DFT results

GGA-PBEsol predicts that an yttrium adatom on rhodium (110) (remark: the same calculation in r2SCAN+rVV10 missed its lab check on metal adatoms) has an adatom adsorption energy, E_ads = E(slab+atom) − E(slab) − E(atom) of -7.206 eV.